DFT results

| crystal | space group | system | theory | result |
|---|---|---|---|---|
| β1-Ni3Si | - | - | SG4 | average DOS within approximately ±0.4 eV of the Fermi level 0.639 states/eV per atom |
| rhombohedral V2Ru3Fe3 | R3m, No. 160 | - | OFR2 | average DOS within approximately ±0.4 eV of the Fermi level 0.705 states/eV per atom; spin polarisation near the Fermi level -5.73 %; maximum local spin moment 2.995 μ_B |
| tetragonal Ru2NiCuAl2 | P4mm, No. 99 | - | LDA | average DOS within approximately ±0.4 eV of the Fermi level 0.911 states/eV per atom |
| hexagonal Ti4C3S | P63/mmc, No. 194 | N at the C position (site 2 of 2), 16.7% N substitution | PBEsol | average DOS within approximately ±0.4 eV of the Fermi level 0.349 states/eV per atom |